| compound | symmetry | system | method | remark | result |
|---|---|---|---|---|---|
| CuCaSrGe2Si | Fmmm | titanium replacing calcium, 1 in every 4 substituted | AM05 | doubtful: the run may have ended in a false, metastable or unconverged electronic or spin state | near-Fermi-level density of states (DOS, window half-width ≈ 0.4 eV) 0.389 states/eV per atom; total magnetic moment per cell 0.002 Bohr magnetons; largest local spin magnetic moment μ_spin 0.002 Bohr magnetons |
| double perovskite IrLa2NaO6 | - | neutral oxygen monovacancy (site 3 of 3), supercell of 40 atoms | DFT (PBEsol) | - | near-Fermi-level density of states (DOS, window half-width ≈ 0.4 eV) 0.439 states/eV per atom; degree of spin polarisation around E_F -51.85 %; total magnetic moment per cell 5.997 Bohr magnetons; largest local spin magnetic moment μ_spin 0.791 Bohr magnetons |
| Ga2In2Mg7 | C2/m | - | rev-vdW-DF2 | - | near-Fermi-level density of states (DOS, window half-width ≈ 0.4 eV) 0.359 states/eV per atom |
| Pd4YSr3 | Cm | - | DFT (PBEsol) | doubtful: it relaxed to a cell whose proportions differ from the given one's by over 8% | near-Fermi-level density of states (DOS, window half-width ≈ 0.4 eV) 0.414 states/eV per atom; excess enthalpy over a mechanical mixture of Cmcm YPd and Cmcm SrPd 32.88 meV/atom |
| AlNbHf2 | P4/mmm | neutral antisite aluminum on the hafnium sublattice, supercell of 32 atoms | optPBE-vdW | - | near-Fermi-level density of states (DOS, window half-width ≈ 0.4 eV) 0.883 states/eV per atom |
| molybdenum monoboride | P2_1/m | - | LAK | - | near-Fermi-level density of states (DOS, window half-width ≈ 0.4 eV) 0.402 states/eV per atom |
| La2Pd5P2 | P4/mmm | - | HSE06 hybrid DFT | - | near-Fermi-level density of states (DOS, window half-width ≈ 0.4 eV) 0.204 states/eV per atom |
| BiGa5Sr5 | P-6m2 | - | DFT (PBEsol) | - | near-Fermi-level density of states (DOS, window half-width ≈ 0.4 eV) 0.343 states/eV per atom |